DFT results

IrCl3* → IrCl2* + Cl* on Si-terminated IrSi(011) (b < a < c) with 7.6 Si nm⁻² preadsorbed, cell cross-section 1.57 nm^2 / rev-vdW-DF2 (remark: this method missed its lab check on clean surfaces' barriers; an adsorbed state may be short-lived; it may split as it lands; no saddle, as the path falls straight to the products) / barrier along the proposed path, relative to the adsorbed reactant 0.06 eV
pristine cobalt (0001) substrate, surface Co atom (bonded to 9 Co, and to Br of the adsorbate; level with the adsorbate-free surface's top heavy atom; one of 8 alike) beside reacted SiBr4 (split into BrSi (on Co) and 3 × Br (on Co)), coverage 1.19 × 10¹⁴ cm⁻² / PBEsol ΔSCF on r2SCAN+rVV10 geometries (remark: its lab check passed, but had no case like this; other products may be lower; about the mean of a spin-split line) / binding energy offset of the cobalt 2p3/2 photoemission peak from the substrate's own peak -0.19 eV